Simulation summary

rev-vdW-DF2 predicts that BBr adsorbed on W(110) has a shortest B-W distance (adsorbate B, surface W) of 2.19 Å and a d_B–Br of the adsorbed species of 1.94 Å.